Q: What does DFT (r2SCAN) give for AuSn$_{5}$P$_{4}$ (I4/mmm, tetragonal)?
A: The density of electronic states at ε$_{F}$ is 0.39 per eV per atom.

Q: What does DFT (r2SCAN) give for ScZrZn (I4mm, tetragonal)?
A: The density of electronic states at ε$_{F}$ is 1.13 per eV per atom.

Task: estimate the r2SCAN+rVV10 result for TbNpPo$_{4}$ (Imm2, orthorhombic).
Answer: density of electronic states at ε$_{F}$ 0.37 per eV per atom

Q: What does DFT (r2SCAN) give for Y$_{2}$NS (P6$_{3}$/mmc, hexagonal)?
A: The density of electronic states at ε$_{F}$ is 0.37 per eV per atom.

Task: estimate the DFT (r2SCAN) result for HfNiIrSn (F$\bar{4}$3m, cubic).
Answer: density of electronic states at ε$_{F}$ 0.62 per eV per atom

Task: estimate the DFT (r2SCAN) result for MoNi$_{6}$Cu (P4/mmm, tetragonal).
Answer: density of electronic states at ε$_{F}$ 0.68 per eV per atom

Q: What does DFT (r2SCAN) give for NdMn$_{12}$ (I$\bar{4}$m2, tetragonal)?
A: The density of electronic states at ε$_{F}$ is 0.43 per eV per atom.

Q: What does DFT (r2SCAN) give for Mg14MnSn (Amm2)?
A: The density of electronic states at ε$_{F}$ is 0.37 per eV per atom.